At the PET-OMAD-S (machine-learned potential) level, C7Si(11-20) (space group No. 156) (5.3 Å film) shows a specific surface energy of 0.87 J/m2.
According to PBE+D3, rock-salt calcium selenide(001) (8.8 Å film) has a specific surface energy of 0.58 J/m2.
According to LDA, PdZn(11-20) (space group No. 166) (4.2 Å film) has a specific surface energy of 1.73 J/m2.
At the PBE level, B20 nickel monosilicide(001) (space group No. 198) (4.5 Å film) (remark: doubtful: it includes the strain energy of another functional's geometry) shows a specific surface energy of 0.90 J/m2.
At the revPBE level, ordered Ga0.5Al0.5P0.5Sb0.5(11-20) (space group No. 156) (4.1 Å film) (remark: doubtful: it includes the strain energy of another functional's geometry) shows a specific surface energy of 0.29 J/m2.
According to MACE-MPA-0 (machine-learned potential), thortveitite-type magnesium diphosphate(110) (15.0 Å film) has a specific surface energy of 0.47 J/m2.
At the PBEsol level, the (11-20) surface of CaGe2 (space group P63mc) (4.0 Å film) shows a specific surface energy of 0.82 J/m2.
In the lab, TiO2 (rutile, P42/mnm) shows a mean surface energy of 2.2 J/m² (calorimetry). At the vdW-DF-cx level, the (100) face of titania(B) (17.5 Å film) (remark: doubtful: it includes the strain energy of another functional's geometry) shows a specific surface energy of 1.74 J/m2.
According to TPSS, ordered GeS0.5Te0.5(010) (space group No. 8) (6.0 Å film) (remark: doubtful: it includes the strain energy of another functional's geometry) has a specific surface energy of 0.31 J/m2.
According to PBEsol, the (0001) surface of trigonal Te (space group P3121) (11.9 Å film) has a specific surface energy of 0.33 J/m2.
Measurements on Pt (Fm-3m) find a mean surface energy of 2.28 J/m² (solid at melting point). According to PET-OMAD-S (machine-learned potential), fcc platinum(111) (11.5 Å film) has a specific surface energy of 1.59 J/m2.
According to optB86b-vdW, the (100) surface of cotunnite (PbCl2) (space group Pnma) (7.5 Å film) (remark: doubtful: it includes the strain energy of another functional's geometry) has a specific surface energy of 0.62 J/m2.
According to PBEsol, FeNi3B2(110) (space group No. 42) (5.4 Å film) (remark: not the ground state) has a specific surface energy of 2.80 J/m2.
At the EAM (force field) level, the (001) surface of PdAu2 (space group Cmcm) (10.3 Å film) shows a specific surface energy of 1.21 J/m2.
Measurements on SiO2 (phase not stated) find a mean surface energy of 0.287 J/m² (surface free energy in vacuo). According to PBEsol, the (100) face of stishovite (silicon dioxide) (space group No. 136) (8.4 Å film) has a specific surface energy of 1.31 J/m2.
At the PBE level, W5Mo2(001) (space group No. 12) (10.5 Å film) shows a specific surface energy of 3.38 J/m2.
According to PBE, TaMo(110) (space group No. 221) (9.0 Å film) (remark: doubtful: it includes the strain energy of another functional's geometry) has a specific surface energy of 2.68 J/m2.
At the r2SCAN level, the (11-20) surface of MnFeNi (space group P3m1) (6.1 Å film) (remark: doubtful: it includes the strain energy of another functional's geometry) shows a specific surface energy of 3.11 J/m2.
According to PET-MAD-S 1.6 (machine-learned potential), HfNbAlC(11-20) (space group No. 164) (4.8 Å film) has a specific surface energy of 2.53 J/m2.
According to PBE, Tl6TeO6(0001) (space group No. 148) (7.5 Å film) has a specific surface energy of 0.11 J/m2.
At the PBE level, the (11-20) face of BiSb (bismuth antimonide) (space group No. 160) (6.7 Å film) (remark: doubtful: it includes the strain energy of another functional's geometry) shows a specific surface energy of 0.42 J/m2.
At the PBE level, ordered Cd0.8Hg0.2S0.2Se0.8(11-20) (space group No. 160) (8.6 Å film) (remark: doubtful: it includes the strain energy of another functional's geometry) shows a specific surface energy of 0.23 J/m2.
According to rSCAN, ordered Ga0.5Al0.5P(100) (space group No. 31) (7.7 Å film) (remark: doubtful: it includes the strain energy of another functional's geometry) has a specific surface energy of 0.87 J/m2.
At the PET-MAD-S 1.6 (machine-learned potential) level, CuPt-ordered InAs0.5Sb0.5(11-20) (6.6 Å film) shows a specific surface energy of 0.53 J/m2.